First-principles data

According to r2SCAN, rhombohedral BaSr2P2O8 (No. 166) has an electronic permittivity by r2SCAN of 3.02. According to r2SCAN, monoclinic HfCu2Se3 (No. 12) has an electronic permittivity by r2SCAN of 9.88. At the r2SCAN level, rhombohedral PbGe2I6 (No. 166) shows an electronic permittivity by r2SCAN of 6.74. At the r2SCAN level, monoclinic Sb2OF8 (No. 15) shows an electronic permittivity by r2SCAN of 2.41. At the r2SCAN level, monoclinic Zn2Cd2TeSe3 (No. 5) shows an electronic permittivity by r2SCAN of 6.89. At the r2SCAN level, CuPt-ordered In0.5Ga0.5P (No. 160) shows an electronic permittivity by r2SCAN of 9.71. According to r2SCAN, TlGe3SbTe5 (R3m) has an electronic permittivity by r2SCAN of 38.21. According to r2SCAN, LiNbO3-type zinc metatitanate has an electronic permittivity by r2SCAN of 5.52. According to r2SCAN, SiAs4Te8 (F-43m) has an electronic permittivity by r2SCAN of 18.62. At the r2SCAN level, trigonal ZrBaTeO6 (No. 163) shows an electronic permittivity by r2SCAN of 3.37. At the r2SCAN level, orthorhombic Cu3PSe2S2 (No. 31) shows an electronic permittivity by r2SCAN of 10.19. According to r2SCAN, monoclinic Sn2Mg2AsP3 (No. 5) has an electronic permittivity by r2SCAN of 8.45. At the r2SCAN level, triclinic CaGe2O5 (No. 2) shows an electronic permittivity by r2SCAN of 3.55. At the r2SCAN level, rhombohedral CuSbS3 (No. 148) shows an electronic permittivity by r2SCAN of 11.82. At the r2SCAN level, matlockite-type praseodymium oxychloride shows an electronic permittivity by r2SCAN of 4.09. At the r2SCAN level, monoclinic aluminium sulphide (No. 9) shows an electronic permittivity by r2SCAN of 4.51. At the r2SCAN level, ilmenite sodium bismuthate(V) (No. 148) shows an electronic permittivity by r2SCAN of 4.20. According to r2SCAN, double perovskite SnMgLa2O6 has an electronic permittivity by r2SCAN of 4.23. At the r2SCAN level, monoclinic BiLiSi2O6 (No. 15) shows an electronic permittivity by r2SCAN of 3.24. According to r2SCAN, orthorhombic Sn2Sr3O7 (No. 63) has an electronic permittivity by r2SCAN of 3.76. At the r2SCAN level, AgZn2InS4 (I-42m) shows an electronic permittivity by r2SCAN of 5.99. At the r2SCAN level, Ba4Zr3O10 (I4/mmm) shows an electronic permittivity by r2SCAN of 4.32. According to r2SCAN, rhombohedral ordered In1.5Ga0.5O3 (No. 148) has an electronic permittivity by r2SCAN of 4.24. According to r2SCAN, monoclinic ordered In0.5Ga1.5O3 (No. 8) has an electronic permittivity by r2SCAN of 3.88.